DFT results

Calculations on solid C24H43O5Sb (SMILES CC[O][Sb]12([O]C(C(C)(C)C)=CC(C(C)(C)C)=[O+]1)[O]C(C(C)(C)C)=C[C-](C(C)(C)C)[O]2) (molecular crystal, space group C2/c, 4 formula units per primitive cell, an ordered model of a disordered crystal) with r2SCAN+rVV10//rev-vdW-DF2 (remark: the same calculation in rev-vdW-DF2 missed its lab check on differences between like compounds) yield a vibrationless sublimation energy Δ_subE at 0 K of 149.1 kJ/mol and a Δ_subH at 298 K (approximated by static Δ_subE − 2RT) of 144.2 kJ/mol.